Compound; Case; Theory; Remark; log10 of the molecular desorption rate constant in s⁻¹ at 150 °C; log10 of the molecular desorption rate constant in s⁻¹ at 250 °C; log10 of the molecular desorption rate constant in s⁻¹ at 350 °C
clean (110) facet of Mo; "bis(tert-butylimido)bis(dimethylamido)molybdenum adsorbed on a full inhibitor layer of butanal (bound by butanal → C4H7O* + ½ H2; 5.9 per nm²), 1.54 nm² cell"; transition-state theory on optB88-vdW//r2SCAN+rVV10; "not checked against measurements; with estimated vibrations"; 9.9; 11.8; 13.0